tetragonal K$_{2}$ZnSnSe$_{4}$ (I$\bar{4}$2m, tetragonal) | hybrid DFT (HSE06) | atomic volume: 28.0 Å^3/atom